DFT results

With r2SCAN, we obtain for a free-standing 1.08 nm diameter [100] nanowire of ScAl (Pm-3m) (16 atoms per repeat, as Al8Sc8, 300 K, current along the wire) (remark: not checked against measurements; magnetic here, unlike the bulk, perhaps spuriously; functionals differ widely on its moments; its moments gain little, and may vanish with more k-points) a ballistic conductance of 6.62 G₀, a ballistic conductance per cross-sectional area of 0.563 ×10¹⁵ S/m², a ratio to the bulk's ballistic conductance per area of 1.49, a ratio to the bulk's conductivity (at the same constant relaxation time) of 1.52 and a share of the ballistic conductance in the better-conducting spin channel of 50 %. With PBEsol on rescaled r2SCAN geometries, we obtain for a free-standing 1.54 nm diameter [001] nanowire of HfSi2 (Cmcm) (42 atoms per repeat, as Hf14Si28, 300 K, current along the wire) (remark: not checked against measurements; partly reconstructed from the ideal cut) a ballistic conductance of 5.78 G₀, a ballistic conductance per cross-sectional area of 0.243 ×10¹⁵ S/m², a ratio to the bulk's ballistic conductance per area of 0.575 and a ratio to the bulk's conductivity (at the same constant relaxation time) of 0.296.